vdW-DF3-opt1 predicts that monoclinic BrInSe [P21/m, No. 11] has a mean atomic volume of 27.7 Å³/atom.